Crystal  System  Functional  Remark  Result
Ag diffusion along the coincidence interface of Cu(111) with bcc Ta(110)  matched at 14:10 surface cells, rotated by 10.2°, Ta strained by 3.1% and -2.7%  DFT-PBEsol  the same calculation in r2SCAN missed its lab check; an idealized interface  segregation energy, E_seg, with respect to the most stable bulk site in Cu (negative for attraction) -0.17 eV
Zn at the symmetric Σ9 (114)[1-10] tilt GB in Cu (fcc)  0.92 solute atoms per nm²  RPBE  the same calculation in r2SCAN missed its lab check; a lower structure may exist  solute segregation energy from its most stable site in bulk Cu to the most favourable segregation site (negative for exothermic segregation) -0.08 eV